Calculated properties

When IrNbTa₆ [Cmmm, No. 65] is calculated with r²SCAN, the density of states at the Fermi level is 0.94 per eV per atom.
When Zr₁₂HfMg₃ [P4/mmm, No. 123] is calculated with r²SCAN, the density of states at the Fermi level is 1.06 per eV per atom.
When Ag₅Pd₂Ba₄ [P2/m, No. 10] is calculated with r²SCAN, the density of states at the Fermi level is 0.37 per eV per atom.
We ran r²SCAN on RbCd(SO4)2 [P-3] and found that its density of states at the Fermi level is 0.68 per eV per atom.
We ran r²SCAN on Fe₃Ti₂Ge [P6₃/mmc, No. 194] and found that its density of states at the Fermi level is 0.38 per eV per atom.
We ran r²SCAN on Ru₃Zr₃SiP₂ [P6̄2m, No. 189] and found that its density of states at the Fermi level is 0.47 per eV per atom.
We ran r²SCAN on Ir₄LaB₄ [P4₂/n, No. 86] and found that its density of states at the Fermi level is 0.25 per eV per atom.
When Rh₄Sc₄Y₅ [I4/m, No. 87] is calculated with r²SCAN, the density of states at the Fermi level is 0.97 per eV per atom.
We ran r²SCAN on Al₂PdIrFe₂Ti₂ [P4̄m2, No. 115] and found that its density of states at the Fermi level is 0.34 per eV per atom.
We ran r2SCAN+rVV10 on InBi₃Te₄ [I4/mmm, No. 139] and found that its density of states at the Fermi level is 0.49 per eV per atom.
When Mg15Ag [P-6m2] is calculated with r²SCAN, the density of states at the Fermi level is 0.35 per eV per atom.
When Cu₆CaSb₂ [P4/mmm, No. 123] is calculated with r²SCAN, the density of states at the Fermi level is 0.31 per eV per atom.
We ran r²SCAN on YbCuGe [P63/mmc] and found that its density of states at the Fermi level is 1.58 per eV per atom.
We ran r²SCAN on Pd₂RuYB [P4/mmm, No. 123] and found that its density of states at the Fermi level is 0.13 per eV per atom.
When AlMn₄Ti₅ [P4/mmm, No. 123] is calculated with r²SCAN, the density of states at the Fermi level is 0.67 per eV per atom.
When ZrHfSbP [P3̄m1, No. 164] is calculated with r²SCAN, the density of states at the Fermi level is 0.23 per eV per atom.